First-principles data

* Sr2Au3Al (Fmmm): DFT (r2SCAN) field gradient Vzz (Al) 3.97 ×10²¹ V/m², field gradient's asymmetry (Al) 0.10, quadrupole coupling size (Al) 14.1 MHz, highest NQR line (Al) 4.21 MHz
* Li2B2O4(OH)4 (P21/c): hybrid DFT (HSE06) computed band gap 6.09 eV
* Na2SnGeO5 (P4/nmm): DFT (r2SCAN) electrons per atom (filled shells, Ge 4p) 1.0, band centre from the valence band top (filled shells, Ge 4p) -3.86 eV, electrons per atom (filled shells, O 2p) 5.1, band centre from the valence band top (filled shells, O 2p) -1.95 eV
* Ni5Ir2Ga (Fmmm): DFT (r2SCAN) site moments (Ir) 0.59 μB
* Tl2NiAsF6 (P-1): r2SCAN+U hole mass (at 21° from [101]) 1.6 m_e, hole mass (at 18° from b) 3.7 m_e, hole mass (at 24° from the normal to the bc plane) 11 m_e
* Y4Bi2SbSe (P2/m): r2SCAN+rVV10 field gradient Vzz (Sb) 2.42 ×10²¹ V/m², field gradient's asymmetry (Sb) 0.76, quadrupole coupling size (Sb) 31.8 MHz, highest NQR line (Sb) 8.74 MHz, field gradient Vzz (Se) 2.36 ×10²¹ V/m², field gradient's asymmetry (Se) 0.34
* Fe3IrPt2 (P4/mmm): DFT (r2SCAN) plasma frequency 3.50 eV, rms Fermi velocity 3.54 ×10⁵ m/s, resistivity times mean free path 15.1 ×10⁻¹⁶ Ω m², lowest plasma frequency 3.17 eV, highest plasma frequency 4.07 eV, resistivity times mean free path along best axis 11.6 ×10⁻¹⁶ Ω m²
* K3Tl2US6 (P-1): r2SCAN+rVV10 electron density of states mass 7.4 m_e, effective density of conduction states at 300 K 5e+20 per cm³, distance to the next conduction band of its spin 0.02 eV, hole mass 27 m_e, hole density of states mass 9.9 m_e, effective density of valence states at 300 K 7.8e+20 per cm³
* FeRhSbO6 (P-31c): r2SCAN+U volume 10.9 Å³ per atom
* MgCo2Mn4O12 (C2): r2SCAN+U+rVV10 gap slope with pressure -27.2 meV/GPa, computed gap slope with log volume 1.83 eV, computed least direct gap slope with log volume 1.55 eV, log moment slope with log volume 0.47, hydrostatic bulk modulus 67.3 GPa
* GaPO4 (C2221): DFT (r2SCAN) mean Bader charge (Ga) 2.07 e, mean Bader charge (P) 3.91 e, mean Bader charge (O) -1.50 e
* LuRu2Si2 (I4/mmm): DFT (r2SCAN) shear modulus 84.1 GPa, Young's modulus 217 GPa, Poisson ratio 0.29, density 8.93 g/cm³, hydrostatic bulk modulus 170 GPa, universal anisotropy index 0.24
* RbPbCuCl4 (P21/m): r2SCAN+rVV10 formation energy -1.46 eV per atom
* Rh5Zn6 (Immm): DFT (r2SCAN) nearest neighbours (Rh–Zn) 2.53 Å
* Lu2NiMnO6 (P21/c): r2SCAN+U elastic constant (C11) 312 GPa, elastic constant (C12) 155 GPa, elastic constant (C13) 125 GPa, elastic constant (C22) 351 GPa, elastic constant (C23) 150 GPa, elastic constant (C33) 301 GPa
* CaFe2AmO6 (P21): r2SCAN+U electrons per atom (filled shells, O 2p) 5.0, band centre from the valence band top (filled shells, O 2p) -2.62 eV
* Bi4Ge3O12 (I-43d): GW (G0W0 from r2SCAN) computed band gap 5.63 eV [measured: band gap 4.1 eV (eulytite, 298 K, approximate)]
* SiO2 (I-43m): DFT (r2SCAN) mean electron effective mass 0.63 electron masses [measured: SiO2 (amorphous): electron mass 0.5 m_e (film, tunnelling effective mass, thermally grown thin oxide, Fowler-Nordheim tunnelling)]
* Cu2C3N3H3I2 (Cmc21): DFT (r2SCAN) shear modulus 9.9 GPa, Young's modulus 24.8 GPa, Poisson ratio 0.25, density 3.69 g/cm³, hydrostatic bulk modulus 16.7 GPa, universal anisotropy index 0.22
* Rb2Na(O2)4 (C2/m): DFT (r2SCAN) mean Bader basin volume (Rb) 25.1 Å³, mean Bader basin volume (Na) 8.4 Å³, mean Bader basin volume (O) 16.0 Å³
* MgRhIrSn (F-43m): DFT (r2SCAN) mean Bader charge (Mg) 1.63 e, mean Bader charge (Rh) -0.88 e, mean Bader charge (Ir) -1.50 e, mean Bader charge (Sn) 0.75 e
* Na2MnUSe4 (P2/m): DFT (r2SCAN) hole mass (along b) 0.64 m_e
* Ba2SrBiO6 (R-3): DFT (r2SCAN) states at the Fermi level per eV per atom of its element (Ba 5d) 0.065, states at the Fermi level per eV per atom of its element (Sr 4d) 0.036, states at the Fermi level per eV per atom of its element (Bi 6s) 0.001, states at the Fermi level per eV per atom of its element (Bi 6p) 0.006, states at the Fermi level per eV per atom of its element (O 2p) 0.91
* RaMn2P2 (I4/mmm): DFT (r2SCAN) electron density of states mass 0.76 m_e, effective density of conduction states at 300 K 1.7e+19 per cm³, distance to the next conduction band of its spin 0.18 eV, hole mass 1.1 m_e, hole density of states mass 2.0 m_e, effective density of valence states at 300 K 7.2e+19 per cm³